wurtzite Al0.75Sc0.25N with La on 8.33% of the cation sites, (0001) film at +1% biaxial strain, one quasi-random Al32Sc12La4N48 cell, uniform polarization reversal through the layered hexagonal structure
functional: GGA-PBEsol
remark: the same calculation in r2SCAN+rVV10 missed its lab check; real films switch at far lower fields
intrinsic coercive field from the path's steepest slope (forward): 21.6 MV/cm
intrinsic coercive field from the path's steepest slope (backward): 20.7 MV/cm

w-GaN:Gd with Gd at 16.7% of cation sites, (0001) film at 0% biaxial strain, one quasi-random Ga40Gd8N48 cell, uniform polarization reversal through the layered hexagonal structure
functional: r²SCAN+rVV10
remark: this method missed its lab check; real films switch at far lower fields
intrinsic coercive field from the path's steepest slope (forward): 37.9 MV/cm
intrinsic coercive field from the path's steepest slope (backward): 37.7 MV/cm

polar orthorhombic (Pca21) HfO2 with Sr on 6.25% of the cation sites and compensating vacancies on 3.12% of the O sites, with the dopants filling adjacent cation planes in turn, normal to the polar phase's b axis, stress-free, Hf30Sr2O62 cell, uniform polarization reversal with oxygen crossing the cation planes, through Pbcm
functional: DFT-LDA
remark: the same calculation in r2SCAN+rVV10 missed its lab check; real films switch at far lower fields
intrinsic coercive field from the path's steepest slope (forward): 25.2 MV/cm
intrinsic coercive field from the path's steepest slope (backward): 25.3 MV/cm

ZrO2:Ge (Pca2₁, Ge on 6.25% of cation sites), (001) film at 0% biaxial strain, one quasi-random Zr30Ge2O64 cell, uniform polarization reversal through the tetragonal structure
functional: r²SCAN+rVV10
remark: this method missed its lab check; real films switch at far lower fields
intrinsic coercive field from the path's steepest slope (forward): 8.4 MV/cm
intrinsic coercive field from the path's steepest slope (backward): 6.2 MV/cm

w-GaN:La with La at 8.33% of cation sites, (0001) film at +1% biaxial strain, one quasi-random Ga44La4N48 cell, uniform polarization reversal through the layered hexagonal structure
functional: DFT-LDA
remark: the same calculation in r2SCAN+rVV10 missed its lab check; real films switch at far lower fields
intrinsic coercive field from the path's steepest slope (forward): 38.9 MV/cm
intrinsic coercive field from the path's steepest slope (backward): 38.4 MV/cm

polar orthorhombic (Pca21) HfO2 with Mg on 3.12% of the cation sites and compensating vacancies on 1.56% of the O sites, (111) film at -1% biaxial strain, one quasi-random Hf31MgO63 cell, uniform polarization reversal through the tetragonal structure
functional: GGA-PBEsol
remark: the same calculation in r2SCAN+rVV10 missed its lab check; real films switch at far lower fields
intrinsic coercive field from the path's steepest slope (forward): 15.4 MV/cm
intrinsic coercive field from the path's steepest slope (backward): 13.6 MV/cm

polar o-ZrO2 with 3.12% of the cations replaced by Ba and 1.56% of the O sites left vacant as compensation, (001) film at -3% biaxial strain, one quasi-random Zr31BaO63 cell, uniform polarization reversal with the polar and spacer layers swapping roles
functional: GGA-PBEsol
remark: the same calculation in r2SCAN+rVV10 missed its lab check; real films switch at far lower fields
intrinsic coercive field from the path's steepest slope (forward): 10.7 MV/cm
intrinsic coercive field from the path's steepest slope (backward): 7.7 MV/cm

polar o-Hf0.5Zr0.5O2 with 3.12% of the cations replaced by Mn and 1.56% of the O sites left vacant as compensation, stress-free, one quasi-random Zr16Hf15MnO63 cell, uniform polarization reversal through the tetragonal structure
functional: DFT-LDA
remark: the same calculation in r2SCAN+rVV10 missed its lab check; real films switch at far lower fields
intrinsic coercive field from the path's steepest slope (forward): 11.2 MV/cm
intrinsic coercive field from the path's steepest slope (backward): 10.0 MV/cm

layered Al-doped Pca2₁ HfO2, Al on 6.25% of cation sites filling adjacent cation planes ⊥ b in turn, with compensating vacancies on 1.56% of O sites, stress-free, Hf30Al2O63 cell, uniform polarization reversal with oxygen crossing the cation planes, through Pbcm
functional: r²SCAN
remark: the same calculation in r2SCAN+rVV10 missed its lab check; real films switch at far lower fields
intrinsic coercive field from the path's steepest slope (forward): 18.0 MV/cm
intrinsic coercive field from the path's steepest slope (backward): 19.7 MV/cm

Hf0.5Zr0.5O2:Ce (Pca2₁, Ce on 6.25% of cation sites), (111) film at +3% biaxial strain, one quasi-random Hf15Zr15Ce2O64 cell, uniform polarization reversal with the polar and spacer layers swapping roles
functional: r²SCAN+rVV10
remark: this method missed its lab check; real films switch at far lower fields
intrinsic coercive field from the path's steepest slope (forward): 10.8 MV/cm
intrinsic coercive field from the path's steepest slope (backward): 11.0 MV/cm

ZrO2 in the polar orthorhombic Pca2_1 phase, (001) film at -1% biaxial strain, uniform polarization reversal with the polar and spacer layers swapping roles
functional: r²SCAN+rVV10
remark: this method missed its lab check; real films switch at far lower fields
intrinsic coercive field from the path's steepest slope (forward): 11.1 MV/cm
intrinsic coercive field from the path's steepest slope (backward): 11.1 MV/cm

polar orthorhombic (Pca21) ZrO2 with Ca on 3.12% of the cation sites and Ta on 6.25% of the cation sites, stress-free, one quasi-random Zr29Ta2CaO64 cell, uniform polarization reversal with oxygen crossing the cation planes, through Pbcm
functional: GGA-PBEsol
remark: the same calculation in r2SCAN+rVV10 missed its lab check; real films switch at far lower fields
intrinsic coercive field from the path's steepest slope (forward): 15.1 MV/cm
intrinsic coercive field from the path's steepest slope (backward): 15.3 MV/cm

polar orthorhombic (Pca21) ZrO2 with Mg on 3.12% of the cation sites and compensating vacancies on 1.56% of the O sites, (111) film at +3% biaxial strain, one quasi-random Zr31MgO63 cell, uniform polarization reversal with oxygen crossing the cation planes, through Pbcm
functional: GGA-PBEsol
remark: the same calculation in r2SCAN+rVV10 missed its lab check; the polar phase is strongly distorted; real films switch at far lower fields
intrinsic coercive field from the path's steepest slope (forward): 15.0 MV/cm
intrinsic coercive field from the path's steepest slope (backward): 16.5 MV/cm

Pca21-phase Hf0.5Zr0.5O2 with scandium on 6.25% of its cation sites, 1.56% of its O sites vacant to compensate and a further 3.12% vacant without compensation, stress-free, one quasi-random Hf15Zr15Sc2O61 cell, uniform polarization reversal with the polar and spacer layers swapping roles
functional: r²SCAN
remark: the same calculation in r2SCAN+rVV10 missed its lab check; real films switch at far lower fields
intrinsic coercive field from the path's steepest slope (forward): 11.1 MV/cm
intrinsic coercive field from the path's steepest slope (backward): 6.0 MV/cm

polar o-ZrO2 with 6.25% of the cations replaced by Y and 1.56% of the O sites left vacant as compensation, (111) film at -2% biaxial strain, one quasi-random Zr30Y2O63 cell, uniform polarization reversal with the polar and spacer layers swapping roles
functional: r²SCAN+rVV10
remark: this method missed its lab check; real films switch at far lower fields
intrinsic coercive field from the path's steepest slope (forward): 8.2 MV/cm
intrinsic coercive field from the path's steepest slope (backward): 5.4 MV/cm

polar orthorhombic (Pca2_1) ZrO2, Al on 6.25% of cation sites, Ce on 3.12% of cation sites, compensating O vacancies on 1.56% of O sites, stress-free, one quasi-random Zr29Al2CeO63 cell, uniform polarization reversal through the tetragonal structure
functional: DFT-LDA
remark: the same calculation in r2SCAN+rVV10 missed its lab check; real films switch at far lower fields
intrinsic coercive field from the path's steepest slope (forward): 13.8 MV/cm
intrinsic coercive field from the path's steepest slope (backward): 12.6 MV/cm

wurtzite Al0.67Sc0.33N with Gd on 2.08% of the cation sites, stress-free, one quasi-random Al31Sc16GdN48 cell, uniform polarization reversal through the layered hexagonal structure
functional: r²SCAN+rVV10
remark: this method missed its lab check; real films switch at far lower fields
intrinsic coercive field from the path's steepest slope (forward): 12.8 MV/cm
intrinsic coercive field from the path's steepest slope (backward): 13.2 MV/cm

polar orthorhombic (Pca21) Hf0.5Zr0.5O2 with Al on 6.25% of the cation sites and Ta on 6.25% of the cation sites, stress-free, one quasi-random Hf14Zr14Al2Ta2O64 cell, uniform polarization reversal through the tetragonal structure
functional: GGA-PBEsol
remark: the same calculation in r2SCAN+rVV10 missed its lab check; the tetragonal structure is distorted; real films switch at far lower fields
intrinsic coercive field from the path's steepest slope (forward): 11.1 MV/cm
intrinsic coercive field from the path's steepest slope (backward): 12.4 MV/cm

polar o-HfO2 with 3.12% of the cations replaced by Ca and 1.56% of the O sites left vacant as compensation, (111) film at -3% biaxial strain, one quasi-random Hf31CaO63 cell, uniform polarization reversal through the tetragonal structure
functional: r²SCAN+rVV10
remark: this method missed its lab check; the tetragonal structure is no minimum here, so the path may pass by others; real films switch at far lower fields
intrinsic coercive field from the path's steepest slope (forward): 13.5 MV/cm
intrinsic coercive field from the path's steepest slope (backward): 13.3 MV/cm

w-ZnO:Ca with Ca at 33.3% of cation sites, stress-free, one quasi-random Zn32Ca16O48 cell, uniform polarization reversal through the layered hexagonal structure
functional: GGA-PBEsol
remark: the same calculation in r2SCAN+rVV10 missed its lab check; real films switch at far lower fields
intrinsic coercive field from the path's steepest slope (forward): 9.7 MV/cm
intrinsic coercive field from the path's steepest slope (backward): 9.8 MV/cm

polar orthorhombic (Pca21) HfO2 with Ca on 6.25% of the cation sites and Mo on 6.25% of the cation sites, stress-free, one quasi-random Hf28Ca2Mo2O64 cell, uniform polarization reversal through the tetragonal structure
functional: GGA-PBEsol
remark: the same calculation in r2SCAN+rVV10 missed its lab check; real films switch at far lower fields
intrinsic coercive field from the path's steepest slope (forward): 9.3 MV/cm
intrinsic coercive field from the path's steepest slope (backward): 11.0 MV/cm

polar o-Hf0.5Zr0.5O2 with 6.25% of the cations replaced by Al and 1.56% of the O sites left vacant as compensation, (111) film at -1% biaxial strain, one quasi-random Hf15Zr15Al2O63 cell, uniform polarization reversal through the tetragonal structure
functional: DFT-LDA
remark: the same calculation in r2SCAN+rVV10 missed its lab check; the tetragonal structure is distorted; real films switch at far lower fields
intrinsic coercive field from the path's steepest slope (forward): 13.4 MV/cm
intrinsic coercive field from the path's steepest slope (backward): 6.4 MV/cm

polar orthorhombic (Pca21) HfO2 with Gd on 6.25% of the cation sites and Ta on 6.25% of the cation sites, stress-free, one quasi-random Hf28Gd2Ta2O64 cell, uniform polarization reversal through the tetragonal structure
functional: r²SCAN+rVV10
remark: this method missed its lab check; real films switch at far lower fields
intrinsic coercive field from the path's steepest slope (forward): 15.6 MV/cm
intrinsic coercive field from the path's steepest slope (backward): 16.3 MV/cm

polar o-Hf0.5Zr0.5O2 with 12.5% of the cations replaced by Gd and 3.12% of the O sites left vacant as compensation, stress-free, one quasi-random Hf14Zr14Gd4O62 cell, uniform polarization reversal with oxygen crossing the cation planes, through Pbcm
functional: r²SCAN
remark: the same calculation in r2SCAN+rVV10 missed its lab check; real films switch at far lower fields
intrinsic coercive field from the path's steepest slope (forward): 21.4 MV/cm
intrinsic coercive field from the path's steepest slope (backward): 30.4 MV/cm

wurtzite-type ZnO with magnesium on 25% of the cation sites, filling adjoining basal planes sequentially, stress-free, Zn36Mg12O48 cell, uniform polarization reversal through the layered hexagonal structure
functional: r²SCAN+rVV10
remark: this method missed its lab check; real films switch at far lower fields
intrinsic coercive field from the path's steepest slope (forward): 14.0 MV/cm
intrinsic coercive field from the path's steepest slope (backward): 14.0 MV/cm

polar orthorhombic (Pca21) HfO2 with Lu on 6.25% of the cation sites and Nb on 6.25% of the cation sites, stress-free, one quasi-random Hf28Lu2Nb2O64 cell, uniform polarization reversal with the polar and spacer layers swapping roles
functional: r²SCAN
remark: the same calculation in r2SCAN+rVV10 missed its lab check; another path to the same state is lower; real films switch at far lower fields
intrinsic coercive field from the path's steepest slope (forward): 16.7 MV/cm
intrinsic coercive field from the path's steepest slope (backward): 17.4 MV/cm

polar o-ZrO2 with 6.25% of the cations replaced by Gd and 1.56% of the O sites left vacant as compensation, (001) film at -1% biaxial strain, one quasi-random Zr30Gd2O63 cell, uniform polarization reversal with oxygen crossing the cation planes, through Pbcm
functional: DFT-LDA
remark: the same calculation in r2SCAN+rVV10 missed its lab check; real films switch at far lower fields
intrinsic coercive field from the path's steepest slope (forward): 17.4 MV/cm
intrinsic coercive field from the path's steepest slope (backward): 17.3 MV/cm

polar orthorhombic (Pca2_1) Hf0.5Zr0.5O2, La on 6.25% of cation sites, Ge on 3.12% of cation sites, compensating O vacancies on 1.56% of O sites, stress-free, one quasi-random Zr15Hf14La2GeO63 cell, uniform polarization reversal through the tetragonal structure
functional: GGA-PBEsol
remark: the same calculation in r2SCAN+rVV10 missed its lab check; includes an atom's hop to another site; real films switch at far lower fields
intrinsic coercive field from the path's steepest slope (forward): 17.4 MV/cm
intrinsic coercive field from the path's steepest slope (backward): 6.4 MV/cm

O-deficient orthorhombic Pca2_1 HfO2 with uncompensated vacancies on 3.12% of the O sites, stress-free, Hf32O62 cell, uniform polarization reversal with the polar and spacer layers swapping roles
functional: r²SCAN
remark: the same calculation in r2SCAN+rVV10 missed its lab check; another path to the same state is lower; real films switch at far lower fields
intrinsic coercive field from the path's steepest slope (forward): 15.5 MV/cm
intrinsic coercive field from the path's steepest slope (backward): 13.7 MV/cm

wurtzite GaN with Mg on 12.5% of the cation sites and Zr on 12.5% of the cation sites, stress-free, one quasi-random Ga36Mg6Zr6N48 cell, uniform polarization reversal through the layered hexagonal structure
functional: r²SCAN
remark: the same calculation in r2SCAN+rVV10 missed its lab check; real films switch at far lower fields
intrinsic coercive field from the path's steepest slope (forward): 25.0 MV/cm
intrinsic coercive field from the path's steepest slope (backward): 26.0 MV/cm

w-GaN:Gd with Gd at 25% of cation sites, stress-free, one quasi-random Ga36Gd12N48 cell, uniform polarization reversal through the layered hexagonal structure
functional: r²SCAN+rVV10
remark: this method missed its lab check; real films switch at far lower fields
intrinsic coercive field from the path's steepest slope (forward): 28.8 MV/cm
intrinsic coercive field from the path's steepest slope (backward): 26.8 MV/cm

polar o-HfO2 with 3.12% of the cations replaced by Ba and 1.56% of the O sites left vacant as compensation, (111) film at 0% biaxial strain, one quasi-random Hf31BaO63 cell, uniform polarization reversal with the polar and spacer layers swapping roles
functional: GGA-PBEsol
remark: the same calculation in r2SCAN+rVV10 missed its lab check; another path to the same state is lower; real films switch at far lower fields
intrinsic coercive field from the path's steepest slope (forward): 14.3 MV/cm
intrinsic coercive field from the path's steepest slope (backward): 10.8 MV/cm